## argutite (GeO2), Al atom occupying a Ge lattice site, charge 0, spin 1/2, about Cs symmetry, nucleus: Ge with 6 O at 1.83 to 1.98 Å, 1.98 Å from the atom with the most spin
DD-PBE0 on HSE06 geometries results
germanium-73 quadrupole coupling constant (QCC): 22.7 MHz
site spin magnetisation (Voronoi-cell integration): -0.008 electrons